Task: estimate the ωB97M-V//ωB97X-D3(BJ) result for the vapor-phase conversion of WCl$_6$ and AlH$_3$ into WHCl$_5$ and AlH$_2$Cl by exchange of ligands (remark: not checked against measurements; part of the path wasn't followed, so the barrier may be higher).
Answer: transition-state enthalpy at 298 K (relative to the separated reactants, singlet path) 9.9 kJ/mol

Q: What does ωB97M-V//ωB97X-D3(BJ) give for the gas-phase ligand exchange Pt(acac)2 + Si2H6 → PtH(acac) + CH3C(O)CHC(CH3)OSiH2SiH3 (acac: acetylacetonate) (remark: not checked against measurements)?
A: The transition-state enthalpy at 298 K (relative to the separated reactants, singlet path, step 1 of 2) is 93.2 kJ/mol.

Q: What does ωB97M-V//ωB97X-D3(BJ) give for the gas-phase reaction HfCl4 + SiH3OSiOSiH3 → Hf(SiCl(OSiH3)2)Cl3 (second reactant: a molecular model of a twofold Si, which is a silylene; surface modeled: silica) (remark: not checked against measurements)?
A: The transition-state enthalpy at 298 K (relative to the separated reactants, singlet path, step 1 of 2) is -45.0 kJ/mol.

Q: What does r2SCAN-D4//ωB97X-D3(BJ) give for the gas-phase ligand exchange Ir(C2H4)2Cp + AlCl3 → Ir(C2H4)2Cl + AlCpCl2 (remark: not checked against measurements; a lower saddle may exist)?
A: The transition-state enthalpy at 298 K (relative to the separated reactants, singlet path, step 1 of 2) is 2.0 kJ/mol.

Q: What does PBE0-D3(BJ)//ωB97X-D3(BJ) give for the gas-phase protolysis WCl5 + N2H4 → W(NH2NH)Cl4 + HCl (remark: the same calculation in ωB97M-V missed its lab check on activation energies; a lower saddle may exist; a far lower saddle may exist; strong spin-orbit coupling is left out)?
A: The transition-state enthalpy at 298 K (relative to the separated reactants, doublet path, step 1 of 2) is -43.7 kJ/mol.

Q: What does ωB97M-V//ωB97X-D3(BJ) give for the homogeneous gas-phase conversion of Ir(acac)(CO)$_2$ and SiH$_2$Cl$_2$ into IrCl(CO)$_2$ and SiH$_2$ClOC(CH$_3$)(CHC(CH$_3$)(O)) by exchange of ligands (acac: acetylacetonate) (remark: not checked against measurements)?
A: The transition-state enthalpy at 298 K (relative to the separated reactants, singlet path, step 2 of 2) is 81.8 kJ/mol.

Task: estimate the PBE0-D3(BJ)//ωB97X-D3(BJ) result for the gas-phase silylation RhCl3 + SiH4 → Rh(SiH3)Cl2 + HCl (remark: not checked against measurements; DFT didn't confirm the whole path; a ground state's spin is unsure; part of the path wasn't followed, so the barrier may be higher).
Answer: transition-state enthalpy at 298 K (relative to the separated reactants, triplet path) -60.4 kJ/mol

Q: What does r2SCAN-D4//ωB97X-D3(BJ) give for the vapor-phase oxidative addition (OA) step MoCl$_4$ + N$_2$H$_4$ → Mo(NH$_2$)$_2$Cl$_4$ (remark: the same calculation in ωB97M-V missed its lab check on activation energies)?
A: The transition-state enthalpy at 298 K (relative to the separated reactants, triplet path, step 2 of 2) is 1.8 kJ/mol.

Q: What does ωB97M-V//ωB97X-D3(BJ) give for the formation of RhH(SiH3)Cl3 from RhCl3 and SiH4 by gas-phase oxidative addition (remark: this method missed its lab check on activation energies; a ground state's spin is unsure)?
A: The transition-state enthalpy at 298 K (relative to the separated reactants, singlet path, step 1 of 2) is -50.3 kJ/mol.

Q: What does CCSD(T)//ωB97X-D3(BJ) give for the vapor-phase oxidative addition (OA) step RhCl(CO) + SiH$_2$Cl$_2$ → Rh(SiH$_2$Cl)Cl$_2$(CO) (remark: the same calculation in ωB97M-V missed its lab check on activation energies; a lower saddle may exist; its basis overbinds saddles with such heavy atoms, so the barrier is probably too low)?
A: The transition-state enthalpy at 298 K (relative to the separated reactants, singlet path, step 1 of 2) is -46.5 kJ/mol.

Q: What does ωB97M-V//ωB97X-D3(BJ) give for the gas-phase oxidative addition Ru(chd)(CO)2 + HCl → RuH(chd)Cl(CO)2 (chd: 1,3-cyclohexadiene) (remark: this method missed its lab check on activation energies; part of the path wasn't followed, so the barrier may be higher; a lower saddle may exist)?
A: The transition-state enthalpy at 298 K (relative to the separated reactants, singlet path, step 1 of 2) is -28.6 kJ/mol.

Q: What does PBE0-D3(BJ)//ωB97X-D3(BJ) give for the gas-phase silylation Ir(acac)(CO)2 + SiH4 → Ir(SiH3)(CO)2 + Hacac (Hacac: acetylacetone (enol), acac: acetylacetonate) (remark: not checked against measurements)?
A: The transition-state enthalpy at 298 K (relative to the separated reactants, singlet path, step 1 of 2) is 52.4 kJ/mol.

Task: estimate the r2SCAN-D4//ωB97X-D3(BJ) result for the gas-phase silylation WO2Cl2 + Si2H6 → WO2(SiH3)Cl + SiH3Cl (remark: not checked against measurements; DFT didn't confirm the whole path; part of the path wasn't followed, so the barrier may be higher).
Answer: transition-state enthalpy at 298 K (relative to the separated reactants, singlet path) 143.0 kJ/mol

Q: What does ωB97M-V//ωB97X-D3(BJ) give for the gas-phase oxidative addition Ru(chd)(CO)2 + H2 → RuH2(chd)(CO)2 (chd: 1,3-cyclohexadiene) (remark: this method missed its lab check on activation energies; a lower saddle may exist)?
A: The transition-state enthalpy at 298 K (relative to the separated reactants, singlet path, step 2 of 2) is -50.8 kJ/mol.

Task: estimate the PW6B95-D3(BJ)//ωB97X-D3(BJ) result for the gas-phase addition of H$_2$ to rhodium mono(acetylacetonate) producing RhH$_2$(acac) (acac: acetylacetonate) (remark: the same calculation in ωB97M-V missed its lab check on activation energies; a ground state's spin is unsure).
Answer: transition-state enthalpy at 298 K (relative to the separated reactants, triplet path, step 2 of 2) -18.6 kJ/mol

Task: estimate the r2SCAN-D4//ωB97X-D3(BJ) result for Ru(dmbd)(CO)$_2$(g) + HCl(g) → RuH(dmbd)Cl(CO)$_2$(g) (oxidative addition) (dmbd: 2,3-dimethylbutadiene) (remark: the same calculation in ωB97M-V missed its lab check on activation energies; part of the path wasn't followed, so the barrier may be higher; one step's saddle wasn't found in DFT).
Answer: transition-state enthalpy at 298 K (relative to the separated reactants, singlet path, step 2 of 2) -37.0 kJ/mol

Q: What does PBE0-D3(BJ)//ωB97X-D3(BJ) give for the gas-phase ligand exchange Rh(Me-amd)(CO)2 + BH3 → RhH(CO)2 + BH2N(C(CH3)(NCH3))(CH3) (Me-amd: N,N'-dimethylacetamidinate) (remark: not checked against measurements)?
A: The transition-state enthalpy at 298 K (relative to the separated reactants, singlet path, step 2 of 2) is -121.5 kJ/mol.

Q: What does PW6B95-D3(BJ)//ωB97X-D3(BJ) give for the vapor-phase conversion of MoF$_6$ and BCl$_3$ into MoClF$_5$ and BCl$_2$F by exchange of ligands (remark: not checked against measurements)?
A: The transition-state enthalpy at 298 K (relative to the separated reactants, singlet path, step 2 of 2) is 33.6 kJ/mol.

Task: estimate the ωB97M-V//ωB97X-D3(BJ) result for the vapor-phase conversion of Co(CH$_2$CHCH$_2$)(CO)$_3$ and Si$_2$H$_6$ into CoH(CO)$_3$ and CH$_2$CHCH$_2$SiH$_2$SiH$_3$ by exchange of ligands (remark: not checked against measurements; DFT didn't confirm the whole path; a structure keeps a stray imaginary mode; part of the path wasn't followed, so the barrier may be higher).
Answer: transition-state enthalpy at 298 K (relative to the separated reactants, singlet path) 117.7 kJ/mol

Q: What does ωB97M-V//ωB97X-D3(BJ) give for the gas-phase ligand exchange Ru(EtCp)2 + Al(CH3)3 → Ru(EtCp)(CH3) + Al(EtCp)(CH3)2 (remark: not checked against measurements)?
A: The transition-state enthalpy at 298 K (relative to the separated reactants, singlet path, step 1 of 2) is 137.2 kJ/mol.

Q: What does PW6B95-D3(BJ)//ωB97X-D3(BJ) give for the vapor-phase conversion of Rh(CH$_2$CHCH$_2$)$_3$ and BCl$_3$ into Rh(CH$_2$CHCH$_2$)$_2$Cl and BCl$_2$CH$_2$CHCH$_2$ by exchange of ligands (remark: not checked against measurements)?
A: The transition-state enthalpy at 298 K (relative to the separated reactants, singlet path, step 1 of 2) is -11.4 kJ/mol.

Task: estimate the PW6B95-D3(BJ)//ωB97X-D3(BJ) result for the vapor-phase conversion of RhCl(CO)$_2$ and BH$_3$ into RhH(CO)$_2$ and BH$_2$Cl by exchange of ligands (remark: not checked against measurements).
Answer: transition-state enthalpy at 298 K (relative to the separated reactants, singlet path, step 2 of 2) -132.3 kJ/mol

Q: What does ωB97M-V//ωB97X-D3(BJ) give for the formation of IrH2Cl3 from IrCl3 and H2 by gas-phase oxidative addition (remark: this method missed its lab check on activation energies; a lower saddle may exist; strong spin-orbit coupling is left out)?
A: The transition-state enthalpy at 298 K (relative to the separated reactants, triplet path, step 2 of 2) is -6.4 kJ/mol.

Q: What does PBE0-D3(BJ)//ωB97X-D3(BJ) give for the vapor-phase conversion of Nb(CH$_3$O)$_5$ and SiH$_2$Cl$_2$ into Nb(CH$_3$O)$_4$Cl and SiH$_2$ClOCH$_3$ by exchange of ligands (remark: not checked against measurements; a lower saddle may exist)?
A: The transition-state enthalpy at 298 K (relative to the separated reactants, singlet path, step 2 of 2) is -36.8 kJ/mol.

Q: What does PBE0-D3(BJ)//ωB97X-D3(BJ) give for the gas-phase ligand exchange Ni(acac)2 + BH3 → NiH(acac) + BH2OC(CH3)(CHC(CH3)(O)) (acac: acetylacetonate) (remark: not checked against measurements; a ground state's spin is unsure)?
A: The transition-state enthalpy at 298 K (relative to the separated reactants, triplet path, step 2 of 2) is 24.4 kJ/mol.

Q: What does PBE0-D3(BJ)//ωB97X-D3(BJ) give for the gas-phase ligand exchange Ir(MeCp)(chd) + Al(CH3)3 → Ir(CH3)(chd) + Al(MeCp)(CH3)2 (chd: 1,3-cyclohexadiene) (remark: not checked against measurements)?
A: The transition-state enthalpy at 298 K (relative to the separated reactants, singlet path, step 1 of 2) is 79.5 kJ/mol.

Task: estimate the r2SCAN-D4//ωB97X-D3(BJ) result for the gas-phase abstraction reaction of H atoms with RhCl(CO)$_2$ to give Rh(CO)$_2$ and HCl (remark: the same calculation in ωB97M-V missed its lab check on activation energies; the saddle lies below the separated products; part of the path wasn't followed, so the barrier may be higher).
Answer: transition-state enthalpy at 298 K (relative to the separated reactants, doublet path) -108.3 kJ/mol

Task: estimate the PW6B95-D3(BJ)//ωB97X-D3(BJ) result for the gas-phase oxygen atom transfer (OAT) reaction of Co(CO)2(NO) with N2O forming CoO(CO)2(NO) and N2 (remark: the same calculation in ωB97M-V missed its lab check on activation energies; spin-contaminated; a lower saddle may exist; one step's saddle wasn't found in DFT).
Answer: transition-state enthalpy at 298 K (relative to the separated reactants, triplet path, step 1 of 2) 114.8 kJ/mol

Task: estimate the ωB97M-V//ωB97X-D3(BJ) result for the gas-phase ligand exchange Pt(CH2CHCH2)2 + AlCl3 → Pt(CH2CHCH2)Cl + Al(CH2CHCH2)Cl2 (remark: not checked against measurements).
Answer: transition-state enthalpy at 298 K (relative to the separated reactants, singlet path, step 1 of 2) -38.7 kJ/mol

Task: estimate the r2SCAN-D4//ωB97X-D3(BJ) result for the gas-phase protolysis Ru(C2H5)Cp(CO)2 + HCOOH → Ru(HCOO)Cp(CO)2 + C2H6 (remark: the same calculation in ωB97M-V missed its lab check on activation energies; one step's saddle wasn't found in DFT).
Answer: transition-state enthalpy at 298 K (relative to the separated reactants, singlet path, step 1 of 2) 97.1 kJ/mol

Q: What does PW6B95-D3(BJ)//ωB97X-D3(BJ) give for the gas-phase ligand exchange MoH2Cp2 + AlCl3 → MoH2CpCl + AlCpCl2 (remark: not checked against measurements)?
A: The transition-state enthalpy at 298 K (relative to the separated reactants, singlet path, step 2 of 2) is 92.5 kJ/mol.

Q: What does PW6B95-D3(BJ)//ωB97X-D3(BJ) give for the gas-phase reaction Al(CH3CH(CH3)O)(CH3)2 + SiH(OSiH3)3 → Al(Si(OSiH3)3)(CH3)2 + CH3CH(CH3)OH (second reactant: a molecular model of a hydride; surface modeled: silica) (remark: not checked against measurements; another of the model's groups binds in the highest saddle, which may lie too low)?
A: The transition-state enthalpy at 298 K (relative to the separated reactants, singlet path, step 2 of 2) is 103.3 kJ/mol.